| Crystal | Space group | System | Method | Remark | Result |
|---|---|---|---|---|---|
| the gas-phase dissociative electron attachment e⁻ + Si(O)H(OH) → SiO(OH)⁻ + H | - | - | r²SCAN-D4//ωB97X-D3(BJ) | not checked against measurements | reaction threshold energy from thermochemistry at 0 K 1.23 eV |
| Sn_6 on clean Si(100)-p(2×2) with buckled dimers | - | putative global minimum, unreacted with the surface | r²SCAN+rVV10 | this method missed its lab check; a larger cell may hold a lower, longer shape; the flat form isn't level | energy released per atom on forming the adsorbed cluster from free gas-phase atoms (positive if exothermic) 3.77 eV; dissociation energy into adsorbed 4-atom and 2-atom clusters -0.03 eV; dissociation energy into adsorbed 3-atom and 3-atom clusters -0.43 eV |
| palladium (110) surface, bare before adsorption, with 18.7 × 10¹⁴ Cl atoms/cm² adsorbed | - | removal of one surface atom as PdCl2(g), periodic surface cell, 0.86 nm² in area | rev-vdW-DF2//r²SCAN+rVV10 | not checked against measurements; a rebuilt layer, which a real surface needn't reach; an upper bound; its electronic state is in doubt; r2SCAN+rVV10's magnetism here may be an artefact | energy cost of removal at the easiest site found, with any ligands abstracted from the surface 3.97 eV |
| gaseous Ta(OH)⁺ | - | quartet, cation of: hydroxotantalum | ωB97X-D3(BJ) | a ground state's spin is unsure | harmonic wavenumber of normal mode 1 of 4 in order of increasing frequency 390 cm-1; harmonic wavenumber of normal mode 2 of 4 in order of increasing frequency 396 cm-1; harmonic wavenumber of normal mode 3 of 4 in order of increasing frequency 881 cm-1; harmonic wavenumber of normal mode 4 of 4 in order of increasing frequency 3868 cm-1 |
| monoclinic HfO2 | P21/c | C on O's site next to Sr on Hf's site, charge +4, at a 3-fold site of O, C1 symmetry, local vibrational mode: the 2nd highest of 4 | r2SCAN meta-GGA | its lab check passed, but had no case like this | harmonic frequency 1426 cm-1; harmonic frequency with ¹³C substituted for ¹²C at the defect C atom 1386 cm-1 |
| rock-salt magnesium monoxide | - | complex formed by a missing oxygen atom and fluorine replacing oxygen, charge +1, atom: Mg with 4 O at 2.02 to 2.09 Å and 1 F at 2.25 Å, 2.1 Å from the defect | r²SCAN ΔSCF | such values missed their lab check, which had only other elements; the frozen core may make Mg's shifts 10 to 20% too large | ΔE_B(Mg 2p) relative to the perfect crystal 0.28 eV; Mg 2p initial-state CLS vs. defect-free bulk 0.69 eV; final-state contribution to the Mg 2p core-level shift relative to the perfect crystal -0.41 eV |
| a-SiO2 slab with 4.1 surface OH per nm² | - | reaction tBuCOOH → O2CtBu* + H* (by O-H scission, opening one of the surface's Si-O bonds; tBuCOOH = pivalic acid), in-plane cell area 1.45 nm², pressure of the gas 10 Pa | transition-state theory on rev-vdW-DF2//r²SCAN+rVV10 | this method missed its lab check on sticking probabilities; one patch of a glass that a learned potential made; the product can fall back, so it assumes a further step that takes 1 s; the slab has a lower form; with estimated vibrations | common logarithm of the net per-site reaction rate in s⁻¹ at 150 °C, competition from other reactions ignored -10.1; common logarithm of the net per-site reaction rate in s⁻¹ at 250 °C, competition from other reactions ignored -11.0; common logarithm of the net per-site reaction rate in s⁻¹ at 350 °C, competition from other reactions ignored -11.6; common logarithm of the net per-site reaction rate in s⁻¹ at 450 °C, competition from other reactions ignored -12.1 |
| alpha-zirconium diantimonide | - | structure optimized with r2SCAN, axes chosen so that b > a > c | LAK + Boltzmann transport with a constant mean free path | the same calculation in r2SCAN missed its lab check; the mean Hall coefficient's sign depends on the scattering that is assumed; so anisotropic that a polycrystal's value can lie far from the mean | ordinary Hall coefficient R_0 at 295 K in a weak field parallel to a (negative for electron-like carriers) 20.2 ×10⁻¹⁰ m³/C; 295 K ordinary Hall coeff. (low field, B along b, − for electrons, + for holes) 18.6 ×10⁻¹⁰ m³/C; ordinary weak-field Hall coefficient at 295 K with the field along the c axis (negative for electron-like carriers) -46.9 ×10⁻¹⁰ m³/C; ordinary ⟨R_H⟩ (295 K, B → 0, orientation average) -2.70 ×10⁻¹⁰ m³/C |
| copper | Fm-3m, cubic | vacancy-trapped hydrogen, vacancies in thermal equilibrium, H2 partial pressure of 1 bar, neglecting compound formation | PBEsol on rescaled r²SCAN geometries | not checked against measurements | log₁₀ solubility of H (H/host atomic ratio) at 100 °C -19.2; log₁₀ solubility of H (H/host atomic ratio) at 400 °C -11.8; log₁₀ solubility of H (H/host atomic ratio) at 800 °C -8.3 |
| second transition state in the aqueous cleavage of the Si-N bond of Si(NHSiH3)2F-NHSiH3 (a cluster model of silicon nitride) by water (helped by NH4⁺) | - | 3 further explicit waters, etchant at 1 mol/L, associative path; at this point: H transfer | B3LYP-D4/C-PCM | - | length of the Si–N bond to the leaving group 1.821 Å; magnitude of the unstable-mode frequency 908 cm-1 |
| amorphous InGaZnO4 of low density (5.53 g/cm³) | - | O atom (bonded to 3 Ga at 1.80 to 1.95 Å), defect-free, quenched sample 7 | r²SCAN with semicore states | such values missed their lab check; a learned potential made the glass | nuclear quadrupole coupling constant C_Q of ¹⁷O 4.71 MHz |
| amorphous In-Ga oxide (In:Ga = 3:1) | - | O atom (neighbours Ga at 1.94 Å (which has 6 O), In at 2.06 Å (6 O), In at 2.12 Å (6 O)), defect-free, quenched sample 4, 1 eV broadening, energy scale calibrated to ZnO's measured peak | r²SCAN with half a core hole | such values missed their lab check; a learned potential made the glass | O K-edge onset energy (σ = 0.25 Mb) 531.38 eV; O K-edge absorption centroid position in the 528–548 eV window 538.81 eV; O K-edge XAS peak position (1st of 5 peaks) 533.6 eV; energy of the 2nd of 5 peaks in the O K-edge XANES 535.1 eV; position of the 3rd of 5 oxygen K-edge X-ray absorption peaks 537.9 eV; O K-edge XANES peak energy (peak 4 of 5) 540.2 eV |
| one Pb atom adsorbed on suspended graphene with an SW(55-77) defect | - | - | RPBE on r²SCAN+rVV10 geometries | the same calculation in r2SCAN+rVV10 missed its lab check | binding energy at the global-minimum site with respect to the free atom, positive if bound 0.58 eV; E_TS − E_free atom for penetration through the sheet 7.90 eV; relative energy of the deepest site (zero: adatom on pristine sheet) -0.61 eV; relative energy of the pass-through transition state (zero: adatom on pristine sheet) 7.87 eV |
| amorphous multicomponent oxide with In, Ga and Zn cations in a mole ratio of 3:1:1 | - | O atom (neighbours Zn at 2.00 Å (which has 4 O), In at 2.10 Å (5 O), In at 2.16 Å (6 O), In at 2.53 Å (6 O)), non-defective cell, melt-quench realization 4 | r2SCAN meta-GGA | not checked against measurements; a learned potential made the glass | ΔE_B(O 1s, initial state) with respect to the pristine-film O average -0.01 eV |
| gaseous SiF3O⁺ | - | cation of: trifluorosiloxy radical | ωB97M-V//ωB97X-D3(BJ) | - | ground-state spin multiplicity (2S + 1) 3 |
| iridium (111) surface, bare before adsorption, with 5.2 × 10¹⁴ F atoms/cm² adsorbed | - | reaction HF(g) → F(surface) + 1/2 H2(g), periodic surface cell, 0.76 nm² in area | rev-vdW-DF2//r²SCAN+rVV10 | r2SCAN+rVV10 missed its lab check | avg. reaction energy, zero to current coverage 0.28 eV |